Computed values

MgCuAs (Pnma, orthorhombic), (1 0 0) surface by r2SCAN (remark: may be polar) -> surface energy γ 0.85 J m⁻²
In<sub>2</sub>AsP (P-4m2, tetragonal), (1 1 1) surface by r2SCAN+rVV10 -> surface energy γ 0.95 J m⁻²
Na<sub>4</sub>CuO<sub>3</sub> (Cc, monoclinic), (0 1 0) surface by r2SCAN -> surface energy γ 0.67 J m⁻²
Hf3Ge (P42/n), (111) surface by r2SCAN -> surface energy γ 2.02 J m⁻²
Mg<sub>8</sub>Hg<sub>3</sub>CdSe<sub>12</sub> (P1, triclinic), (3 2 3) surface by r2SCAN -> surface energy γ 0.43 J m⁻²
tetragonal strontium tungsten oxide, (1 0 1) surface by r2SCAN -> surface energy γ 0.66 J m⁻²
ScCoAl (Amm2), (110) surface by r2SCAN -> surface energy γ 1.72 J m⁻²
α-zirconium (P6<sub>3</sub>/mmc, hexagonal), (11-20) surface by r2SCAN -> surface energy γ 1.76 J m⁻²; vs lab value: Zr (α (hcp), P63/mmc): mean surface energy = 1.9 J/m²